## cubic MnKCsH6 (F-43m)
DFT (PBE) results
max. atomic spin moment ms: 3.005 Bohr magnetons

## orthorhombic SnMoS4 (Cmmm)
r2SCAN meta-GGA results
V/N: 21.2 A^3/atom